Calculations on an ordered alloy formed by replacing 1 out of every 8 In atoms with Y in InP in F-43m, cubic (neutral In7YP8 cell of symmetry F-43m, in tension along [111], other stresses relaxed) with DFT-r2SCAN yield a transverse strain (along [1-10], at 1% tensile strain) of -0.3 %, a transverse strain (along [1-10], at 2.5% tensile strain) of -0.7 %, a transverse strain (along [1-10], at 5% tensile strain) of -1.3 %, a transverse strain (along [1-10], at 7.5% tensile strain) of -1.8 %, a transverse strain (along [1-10], at 10% tensile strain) of -2.2 % and a transverse strain (along [1-10], at 12.5% tensile strain) of -2.6 %.
With DFT-r2SCAN, we obtain for O trapped at a vacancy of Si in Ti3SiC2 in P63/mmc (O next to 3 Ti) a shortest O-Ti distance of 1.97 Å and a distance of O from the nearest ideal Si site (a vacated one) of 0.96 Å.
With r2SCAN + T-matrix and Boltzmann transport, we obtain for a Re dopant on a C site (Re_C) in 4H-SiC (4H polytype, quasi-cubic (k) C site, charge +1, 2 unpaired electrons, Re relaxed off the site, no free-carrier scattering, 1e20 defects/cm³) (remark: this method missed its lab check on dopants that give free carriers; leaves out scattering by the defect's spin or reorientation) a mean phonon-defect scattering rate from the mass change alone (2 THz) of 4.5 ns⁻¹, a mean phonon-defect scattering rate from the mass change alone (3 THz) of 56 ns⁻¹, a mean phonon-defect scattering rate from the mass change alone (4 THz) of 740 ns⁻¹, a mean phonon-defect scattering rate from the mass change alone (6 THz) of 150 ns⁻¹, a mean phonon-defect scattering rate from the mass change alone (8 THz) of 63 ns⁻¹ and a mean phonon-defect scattering rate from the mass change alone (12 THz) of 80 ns⁻¹.
Calculations on W on Mo's site beside an adatom of H in free-standing monolayer 2H-MoTe2 with r2SCAN+rVV10+SOC (remark: the same atoms are lower as another defect; such values missed their lab check) yield a transition level above valence band (+1/0) of 0.62 eV, a transition level below conduction band (+1/0) of 0.42 eV, a transition level relative to the vacuum level (+1/0) of -4.32 eV, a transition level above valence band (0/-1) of 1.06 eV, a transition level below conduction band (0/-1) of -0.02 eV and a transition level relative to the vacuum level (0/-1) of -3.89 eV.
With DFT-HSE06, we obtain for Ag on Hf's site in HfZrO4 in Pc (polar orthorhombic phase, Hf and Zr in alternate (001) planes, charge 0, spin 1/2, about C1 symmetry, nucleus: Zr with 7 O at 2.09 to 2.26 Å, 2.09 Å from the atom with the most spin) (remark: hardly checked against measurements for such a metal; the isotropic part lacks core polarization) an axial ⁹¹Zr hyperfine coupling b (A∥ = a + 2b) of -0.81 MHz.
With PBEsol ΔSCF on r2SCAN+rVV10 geometries, we obtain for a C atom (bonded to 2 H, O and C; one of 3 alike) of intact adsorbed Al(OEt)3 on α-cristobalite SiO2 (101) with silanol number αOH = 4.9 nm⁻² (single silanols) (coverage 0.61 per nm²) (remark: its lab check passed, but had no case like this) a core-level C 1s binding energy (from the vacuum level of the adsorbate-free surface, calibrated to one measured line) of 291.67 eV.
With harmonic transition-state theory on RPBE//rev-vdW-DF2, we obtain for HCOOH* → COOH* + H* on Ru(10-15) with 2.4 Me-amd per nm² (1.69 nm² cell, Me-amd: N,N'-dimethylacetamidinate) (remark: no saddle, as the path falls straight to the products; the reactant is unbound in this method, so this means little) a log10 of the forward rate constant in s⁻¹ (200 °C) of 8.7, a log10 of the forward rate constant in s⁻¹ (300 °C) of 9.3 and a log10 of the forward rate constant in s⁻¹ (400 °C) of 9.6.
Calculations on a 4-atom Pd nanocluster on the CH3-capped Si(111) surface, one CH3 per top Si atom (lowest form found, unreacted with the surface) with HSE06+D3(BJ)//r2SCAN+rVV10 (remark: the same calculation in r2SCAN+rVV10 missed its lab check; may include a change of the surface itself; an atom lies within the surface; the lowest form lies wholly beneath the top layer; the flat form isn't level) yield a binding energy per atom against isolated adatoms (positive if bound) of 0.32 eV.
With DFT-PBEsol, we obtain for the band of the symmetric N-H stretch of weakly hydrogen-bonded NH2 bonded to two Hf (one mode per cell) at the reacting site after the step N-H* + MoO2Cl2 → N-MoO2Cl* + HCl on aminated monoclinic HfO2(001), with 3.8 bridging NH2 and 3.8 bridging OH per nm² (1.1 nm² cell) (remark: not checked against measurements; the product may have lower forms) an infrared intensity (per cell, field normal to the surface) of 10 km/mol.
Calculations on a bilayer of MoSiGeN4 (N-Si-N-Mo-N-Ge-N from the bottom) on WSi2N4 midway between AbBcBbA BcCaCcB and AbBcBbA CaAbAaC stacking (sites lettered from the bottom, anions in capitals, strained to a common lattice) with r2SCAN+rVV10 (remark: not checked against measurements) yield an energy relative to AbBcBbA BcCaCcB stacking of 13.46 meV per unit cell, an interlayer spacing between the facing atomic planes of 3.072 Å and an electrostatic potential step (vacuum above minus below) of -579.7 mV.
Calculations on H_i defect in amorphous In-W oxide, cation ratio In:W = 14:1 (156-atom sample no. 5) with HSE06 (relaxed in HSE06) (remark: a learned potential made the glass; not checked against measurements; the RPA puts such levels lower in energy) yield a transition level below conduction band (+1/-1, between each charge's most stable site, counting only the hydride at -1) of -1.21 eV and a transition level below conduction band (+1/-1, between each charge's most stable site) of -0.80 eV.
Calculations on the ligand-exchange pathway from Hf(CH3)3Cl + Al(CH3)3 to Hf(CH3)4 + Al(CH3)2Cl in the gas phase with PBE0-D3(BJ)//ωB97X-D3(BJ) (remark: not checked against measurements) yield a reaction enthalpy at 298 K of 42.0 kJ/mol.
Calculations on the reactant complex of the gas-phase ligand exchange PtHCl(CO)2 + BH3 → PtH2(CO)2 + BH2Cl (singlet) with ωB97M-V//ωB97X-D3(BJ) (remark: not checked against measurements) yield an enthalpy at 298 K relative to the separated reactants of -49.6 kJ/mol.
Calculations on the acac* → CH3CCHC(CH3)O* + O* step on the Al/Ru-terminated (110) facet of RuAl (acac: acetylacetonate) with r2SCAN+rVV10//rev-vdW-DF2 (remark: the same calculation in rev-vdW-DF2 missed its lab check; the slab's lower magnetic state isn't used) yield an activation barrier from the adsorbed reactant of 0.58 eV.
Calculations on vacancy-mediated migration of Mn in hexagonal MoP in P-6m2, hexagonal (on P's site, paired with a vacancy of P) with DFT-r2SCAN (remark: this method missed its lab check; an upper bound) yield an activation energy of diffusion at a fixed vacancy concentration of 1.83 eV.
With PBEsol on r2SCAN geometries, we obtain for a K dopant on a Hf site (K_Hf) in hexagonal HfB2 in P6/mmm, hexagonal (remark: not checked against measurements; may not be converged with the cell's size) a solution energy (against bulk K and bulk Hf) of 7.29 eV.
Calculations on the band of the C-H stretch of CH3 bonded to N (2 modes per cell) at the reacting site after the step SiMe3(NMe2) → SiMe3* + NMe2* on Cu(100) with no preadsorbed species (1.0 nm² cell) with DFT-PBEsol (remark: the product may have lower forms) yield a mean length of the stretching bonds of 1.112 Å.
With HSE06 on r2SCAN geometries, we obtain for an In atom (bonded to 6 O at 2.14 to 2.29 Å) in amorphous In2O3 (defect-free, quenched sample 7) (remark: such values missed their lab check, which had only other elements; a learned potential made the glass) a quadrupole coupling C_Q of ¹¹⁵In of 202 MHz.
Calculations on the reaction Al(N(CH3)2)(Me-amd)* → Al(N(CH3)2)* + Me-amd* on Al/Cu-terminated η2-CuAl(001) (axes b < c < a) (Me-amd: N,N'-dimethylacetamidinate) with harmonic transition-state theory on RPBE//rev-vdW-DF2 (remark: the saddle has no imaginary mode on a rigid slab; DFT didn't follow the whole path) yield a log10 of the forward rate constant in s⁻¹ (200 °C) of -1.3, a log10 of the forward rate constant in s⁻¹ (300 °C) of 1.1, a log10 of the forward rate constant in s⁻¹ (400 °C) of 2.7 and a log10 of the backward rate constant in s⁻¹ (300 °C, per site at unit coverages) of -1.6.
With r2SCAN on r2SCAN+rVV10 geometries, we obtain for 2H-MoTe2 (P63/mmc) substitutionally doped with arsenic to 4.1×10²⁰ cm⁻³ (1.56% of the tellurium sites) (bulk layered crystal, periodic array of neutral dopants, at the undoped r2SCAN+rVV10 lattice, no spin-orbit coupling) (remark: not checked against measurements) a share of the conduction band edge on As of 0.2 % and a spin splitting of the conduction band edge (minority minus majority) of 0.004 eV.
Calculations on an In atom (bonded to 6 O at 2.09 to 2.27 Å) in amorphous oxide of In and Ga in the atomic ratio 2:1 (defect-free, quenched sample 5) with HSE06 on r2SCAN geometries (remark: such values missed their lab check, which had only other elements; a learned potential made the glass) yield a quadrupole coupling C_Q of ¹¹⁵In of -88 MHz.
With DD-PBE0 on HSE06 geometries, we obtain for a pair made of a Zn dopant on a Ga site and a Zr dopant on a Ga site (Zn_Ga–Zr_Ga) in β-Ga2O3 in C2/m, monoclinic (charge +1, spin 1/2, on the Ga site with 4 O at a mean 1.84 Å and the Ga site with 6 O at a mean 2.00 Å, about C1 symmetry, nucleus: Ga with 4 O at 1.81 to 1.90 Å, 1.9 Å from the atom with the most spin) a quadrupole coupling eQVzz/h of ⁶⁹Ga of 30.2 MHz and a net spin on the atom (in its Voronoi cell) of -0.005 electrons.
With LAK on r2SCAN geometries, we obtain for an O atom (bonded to 2 Ga and 1 Zn; 2.66 Å from the defect) at interstitial H (charge -1; as H on metal; nearest metals Zn at 1.6 Å, Ga at 1.8 Å, Ga at 2.9 Å, Zn at 3.1 Å and Zn at 3.2 Å) in amorphous oxide of Ga and Zn in the atomic ratio 2:1 (remark: such values missed their lab check; a learned potential made the glass; usually not the lowest form at this charge) a quadrupole coupling C_Q of ¹⁷O of 4.77 MHz.
Calculations on a pair made of a Ga dopant on a Mg site and a H interstitial defect (Ga_Mg–H_i) in cubic MgO in Fm-3m, cubic (charge +1, spin 1/2, about C4v symmetry, nucleus: Mg with 6 O at 2.04 to 2.20 Å and 1 H at 2.28 Å, 2.28 Å from the atom with the most spin, mean of 4 alike) with PBEsol on HSE06 geometries (remark: this charge is never the stable one) yield a quadrupole coupling eQVzz/h of ²⁵Mg of -3.90 MHz and a net spin on the atom (in its Voronoi cell) of 0.000 electrons.